crystal	symmetry	case	theory	remark	net magnetic moment μ [Bohr magnetons per atom]
H4MnSOCl2	C2	-	HSE06	-	0.56
La2RuFeSi4	Amm2	(010) face, slab thickness = 8.4 Å	PBEsol	-	0.09
UIrSi3	I4mm	(100) face, slab thickness = 4.1 Å	r²SCAN	-	0.50
Co2Ni2Cu	-	thin film exposing the (10-10) face, slab thickness of about 8 Å, surface indexed in the ordered cell	r²SCAN	-	1.03
K2MnCl4Br2	I4/mmm	-	PBEsol	-	0.33
ErTlSe2	R-3m	(11-20) face, slab thickness = 4.1 Å	PBEsol	doubtful: the smearing may have much effect on the result	0.74
CrPt5	P4/mmm	(110) face, slab thickness = 7.7 Å	HSE06	doubtful: the cells may differ in a second way, such as a distortion that only some of them made, so their differences needn't come from the stated change	0.31
WCo3Al2	P4/mmm	(101) surface, 10.5 Å film	optB88-vdW	-	0.08